DFT results

formula, symmetry, functional, remark, highest zone-center phonon [cm-1]
Zn8SeTe7, P-42m, Stillinger-Weber (force field), without LO-TO splitting, 299